DFT results

ωB97M-V//PBE0-D3(BJ) predicts that the gas-phase reaction Zr(NEt2)4 + NH3 → Zr(NH2)(NEt2)3 + HNEt2 (remark: not checked against measurements) has a reaction enthalpy ΔH_r at T = 298 K of -2.3 kJ/mol, a reaction Gibbs free energy at 298 K and 1 bar of -16 kJ/mol, a reaction Gibbs free energy at 500 K and 1 bar of -27 kJ/mol and a reaction Gibbs free energy at 700 K and 1 bar of -39 kJ/mol.

CCSD(T)//PBE0-D3(BJ) gives the gas-phase reaction SiCl3(NiPr2) → SiHCl3 + iPrN=CMe2 (remark: not checked against measurements) a reaction enthalpy ΔH_r at T = 298 K of 137.8 kJ/mol.

r2SCAN-D4//ωB97X-D3(BJ) predicts that the gas-phase silylation MoO2Cl2 + SiH2Cl2 → MoO2(SiHCl2)Cl + HCl (remark: not checked against measurements; a species has a lower, rearranged form) has an enthalpy change of the reaction at 298 K of 125.3 kJ/mol.

ωB97M-V//PBE0-D3(BJ) predicts that the gas-phase reaction MoF4 + NH3 → MoF3(NH2) + HF (remark: not checked against measurements) has a reaction enthalpy ΔH_r at T = 298 K of 37.8 kJ/mol, a reaction Gibbs free energy at 298 K and 1 bar of 34 kJ/mol, a reaction Gibbs free energy at 500 K and 1 bar of 30 kJ/mol and a reaction Gibbs free energy at 700 K and 1 bar of 26 kJ/mol.

r2SCAN+rVV10//PBE0-D3(BJ) gives the gas-phase reaction SiHCl3 → SiCl2 + HCl (remark: not checked against measurements) a reaction enthalpy Δ_rH at T = 298 K of 246.2 kJ/mol.

r2SCAN-D4//PBE0-D3(BJ) predicts that the gas-phase reaction SiH2(NHtBu)2 + HF → SiHF(NHtBu)2 + H2 has a reaction enthalpy ΔH_r at T = 298 K of -156.5 kJ/mol.

CCSD(T)//PBE0-D3(BJ) gives the gas-phase reaction Si(nBu)(OMe)3 → SiH(OMe)3 + C4H8 (C4H8: 1-butene) (remark: not checked against measurements) a reaction enthalpy ΔH_r at T = 298 K of 124.6 kJ/mol.

ωB97M(2)//PBE0-D3(BJ) predicts that the gas-phase reaction MoCl5 + H2O → MoCl4(OH) + HCl (remark: not checked against measurements) has a reaction enthalpy ΔH_r at T = 298 K of -5.4 kJ/mol.

r2SCAN-D4//PBE0-D3(BJ) predicts that the gas-phase reaction SiF3(NEtMe) → SiF3(NHMe) + C2H4 (remark: not checked against measurements) has a reaction enthalpy ΔH_r at T = 298 K of 81.9 kJ/mol.

PBE0-D3(BJ)//ωB97X-D3(BJ) predicts that the gas-phase oxidative addition of NH₃ to RhCl(PF₃) to form RhH(NH₂)Cl(PF₃) (remark: the same calculation in ωB97M-V missed its lab check on transition metals' reaction enthalpies; a species has a lower, rearranged form) has an enthalpy change of the reaction at 298 K of -33.0 kJ/mol.

PBE0-D3(BJ) predicts that the gas-phase reaction cyclo[C(CH2CH3)(SiH3)CHCHCHCH] → cyclo[C(CHCH3)CHCHCHCH] + SiH4 (remark: not checked against measurements) has a reaction enthalpy Δ_rH at T = 298 K of 106.3 kJ/mol and a ΔrS at 298 K, 1 bar of 152 J/(mol K).

r2SCAN-D4//PBE0-D3(BJ) gives the gas-phase reaction BH2(NEtMe) → BH2(NHMe) + C2H4 (remark: not checked against measurements) a reaction enthalpy ΔH_r at T = 298 K of 85.5 kJ/mol.

PW6B95-D3(BJ)//ωB97X-D3(BJ) predicts that the gas-phase reaction Hf(CH3O)(MeCp)2(CH3) + cyclo[CH2SiH2CH2SiH2] → Hf(CH2SiH2CH2SiH2CH3)(CH3O)(MeCp)2 (second reactant: a molecular model of a carbosilane ring of two Si; surface modeled: a low-k organosilicate) (remark: not checked against measurements) has an enthalpy change of the reaction at 298 K of -108.1 kJ/mol.

ωB97M-V//PBE0-D3(BJ) predicts that the gas-phase reaction Al(iPr)3 → AlH(iPr)2 + propene (remark: not checked against measurements) has a reaction enthalpy ΔH_r at T = 298 K of 100.8 kJ/mol, a reaction Gibbs free energy at 298 K and 1 bar of 48 kJ/mol, a reaction Gibbs free energy at 500 K and 1 bar of 11 kJ/mol and a reaction Gibbs free energy at 700 K and 1 bar of -27 kJ/mol.

PW6B95-D3(BJ)//ωB97X-D3(BJ) gives the gas-phase oxidative addition NiCl2 + H2O → NiH(OH)Cl2 (remark: the same calculation in ωB97M-V missed its lab check on transition metals' reaction enthalpies; spin-contaminated; a species has a lower, rearranged form) an enthalpy change of the reaction at 298 K of 271.3 kJ/mol.

r2SCAN-D4//ωB97X-D3(BJ) predicts that the insertion channel of the gas-phase SiF₂ + GaF₃ reaction leading to Ga(SiF₃)F₂ has an enthalpy change of the reaction at 298 K of -251.1 kJ/mol.